DFT results

| Compound | System | Method | Remark | Spread (standard deviation) across sites of the defect formation energy for the Fermi level at the valence-band top, charge state +2 [eV] |
|---|---|---|---|---|
| self-trapped holes (a peroxide at charge +2) in amorphous Ga-Zn oxide (Ga:Zn = 5:1) | Fermi energy at the CB minimum, relative to the defect-free film | DD-PBE0 | a learned potential made the glass; not checked against measurements, and a related check on crystals missed | 0.24 |
| self-trapped holes (a peroxide at charge +2) in amorphous In-Ga-Zn oxide (In:Ga:Zn = 4:2:3) | Fermi energy at the CB minimum, relative to the defect-free film | DFT-HSE06 | a learned potential made the glass; not checked against measurements, and a related check on crystals missed | 0.34 |